Simulation summary

When Mg2RuGa (P63/mmc) is calculated with DFT (LDA), the near-Fermi-level density of states (DOS, window half-width ≈ 0.2 eV) is 0.515 states/eV per atom.

We ran DFT (PBEsol) on ordered NbW₀.₈Mo₀.₂ (P4/mmm) and found that its near-Fermi-level density of states (DOS, window half-width ≈ 0.2 eV) is 0.636 states/eV per atom.

When Ru2B3 (P63/mmc) (+1.12% shear strain between [11-20] and [0001]) is calculated with DFT (PBEsol), the near-Fermi-level density of states (DOS, window half-width ≈ 0.2 eV) is 0.200 states/eV per atom, the E_strain is 0.762 meV/atom and the shear stress σs is 2.359 GPa.

We ran DFT (r2SCAN) on TaTiCo₃Cu (R3m) (+0.8% strain applied along the [0001] axis) and found that its near-Fermi-level density of states (DOS, window half-width ≈ 0.2 eV) is 1.163 states/eV per atom, its E_strain is 0.861 meV/atom and its longitudinal stress in uniaxial tension (+) or compression (−) is 2.519 GPa.

We ran DFT (PBEsol) on Ca₂ZnSb₂ (C2/m) and found that its near-Fermi-level density of states (DOS, window half-width ≈ 0.2 eV) is 0.176 states/eV per atom.

We ran DFT (PBEsol) on bct Sn (I4/mmm) and found that its near-Fermi-level density of states (DOS, window half-width ≈ 0.2 eV) is 0.520 states/eV per atom, its mean carrier speed at the Fermi energy is 15.54 10⁵ m/s, its arithmetic mean of the Voigt and Reuss shear moduli is 7.91 GPa, its isotropic Young's modulus in the Voigt–Reuss–Hill (VRH) scheme is 22.59 GPa, its elastic constant C11 is 67.00 GPa and its elastic constant C12 is 53.91 GPa. Experimentally, Sn (I41/amd) has a shear modulus of 19 GPa (single crystal) and a Young's modulus of 55 GPa (polycrystal, rolled).

When WHfSiGe3 (C2) is calculated with DFT (r2SCAN), the near-Fermi-level density of states (DOS, window half-width ≈ 0.2 eV) is 0.218 states/eV per atom.

We ran r2SCAN+SOC on Sc₃Hf₂N₄ (R3̄m) and found that its near-Fermi-level density of states (DOS, window half-width ≈ 0.2 eV) is 0.316 states/eV per atom.

We ran DFT (r2SCAN) on LaRhP (P6₃/mmc) and found that its near-Fermi-level density of states (DOS, window half-width ≈ 0.2 eV) is 0.841 states/eV per atom, its arithmetic mean of the Voigt and Reuss shear moduli is 39.72 GPa, its isotropic Young's modulus in the Voigt–Reuss–Hill (VRH) scheme is 107.5 GPa, its elastic constant C11 is 202.8 GPa, its elastic constant C12 is 128.7 GPa and its elastic constant C13 is 75.80 GPa.

When Ti₃SeTe₅ (P3m1) is calculated with HSE06+D3(BJ), the near-Fermi-level density of states (DOS, window half-width ≈ 0.2 eV) is 0.255 states/eV per atom.

When USn3 (Pm-3m) is calculated with PBEsol+U (remark: not the ground state), the near-Fermi-level density of states (DOS, window half-width ≈ 0.2 eV) is 1.912 states/eV per atom and the mean carrier speed at the Fermi energy is 1.888 10⁵ m/s.

When Y2Mn3CoSi4 (P-4m2) is calculated with DFT (LDA), the near-Fermi-level density of states (DOS, window half-width ≈ 0.2 eV) is 0.784 states/eV per atom, the spin polarisation near the Fermi level is -41.00 % and the maximum local spin moment is 1.855 Bohr magnetons.